Simulation summary

According to r²SCAN+U, Mn₄Y₈Ba₅O₂₁ (space group I4/m, no. 87) has a mean Bader atomic volume of barium of 23.5 Å3, a mean Bader atomic volume of yttrium of 12.2 Å3, a mean Bader atomic volume of manganese of 10.2 Å3 and a mean Bader atomic volume of oxygen of 14.1 Å3.
According to r²SCAN, BiSn₄In (space group C2/m, no. 12) has a total DOS at the Fermi energy calculated with SOC of 0.48 per eV per atom.
According to r²SCAN+rVV10, CuPd2Te6 (space group P-31m) has a V_zz at the Cu nucleus of 0.47 ×10²¹ V/m², an EFG asymmetry (Cu) of 0.00, a Cu quadrupolar coupling magnitude of 2.50 MHz, a highest nuclear quadrupole resonance frequency of copper of 1.25 MHz, a V_zz at the Pd nucleus of 1.58 ×10²¹ V/m² and an EFG asymmetry (Pd) of 0.00.
According to r²SCAN+U, RuPtCoO₆ (space group P3̄1c, no. 163) has a Ru quadrupolar coupling magnitude of 43.6 MHz, a highest nuclear quadrupole resonance frequency of ruthenium of 13.1 MHz, a V_zz at the O nucleus of -7.78 ×10²¹ V/m², an EFG asymmetry (O) of 0.90, an O quadrupolar coupling magnitude of 4.81 MHz and a highest nuclear quadrupole resonance frequency of oxygen of 1.29 MHz.
According to r²SCAN+U, RuCuAc₂O₆ (space group I4/m, no. 87) has a number of electrons in occupied 4d states per Ru atom of 5.8, an occupied Ru 4d band center relative to the Fermi level of -4.38 eV, a number of electrons in occupied 2p states per O atom of 4.8 and an occupied O 2p band center relative to the Fermi level of -4.32 eV.
According to HSE, Bi3ScMo2O12 (space group C2/c) has a calculated minimum vertical gap between the valence and conduction bands of 3.91 eV, a calculated E_g (with SOC) of 3.71 eV and a calculated min. direct gap (incl. SOC) of 3.74 eV.
According to r²SCAN, LaPtCuIn5 (space group Imm2) has a formation energy of -0.48 eV atom⁻¹.
At the r²SCAN level, AuPtPdFe (space group P4mm, no. 99) shows a d_NN(Fe–Pt) of 2.59 angstrom, a d_NN(Fe–Pd) of 2.62 angstrom and a d_NN(Pd–Au) of 2.86 angstrom.
According to r²SCAN + spin-orbit coupling, RhLi₂NaH₆ (space group P3̄m1, no. 164) has a band gap E_g including spin-orbit coupling (r2SCAN) of 3.21 eV.
According to r²SCAN shifted to the HSE06 gap, TaRhBaO₆ (space group P312, no. 149) has a refractive index at 589 nm (E ⊥ c) of 0.91 and a RI at 589 nm (along c) of 2.54.
According to r²SCAN+rVV10, SrSn2Bi (space group P4/mmm) has a bulk elastic modulus of 46 GPa.
At the r²SCAN level, GaAuMgLa (space group F4̄3m, no. 216) shows an interband contribution to ε_2 at 3 eV of 12 and an interband contribution to ε_2 at 5 eV of 5.9.
According to r²SCAN, ZnMg₂SrSi (space group I4mm, no. 107) has a real part of the relative permittivity at 633 nm of -1.6 and an absorptive part ε_2 of the complex permittivity for 633 nm light of 28.
At the r²SCAN level, ScV2Ga4 (space group I4/mmm) shows a maximum local spin magnetic moment μ_spin within a sphere of 1.57 μ_B.
According to r²SCAN, AlZn₂SrGe (space group Imm2, no. 44) has a V_zz at the Sr nucleus of 2.21 ×10²¹ V/m², an EFG asymmetry (Sr) of 0.07, a Sr quadrupolar coupling magnitude of 16.3 MHz, a highest nuclear quadrupole resonance frequency of strontium of 2.72 MHz, a V_zz at the Al nucleus of -1.85 ×10²¹ V/m² and an EFG asymmetry (Al) of 0.50.
At the r²SCAN level, Mg₂Ba₂As₂O (space group C2/m, no. 12) shows a V_zz at the O nucleus of 0.26 ×10²¹ V/m², an EFG asymmetry (O) of 0.73, an O quadrupolar coupling magnitude of 0.161 MHz and a highest nuclear quadrupole resonance frequency of oxygen of 0.045 MHz.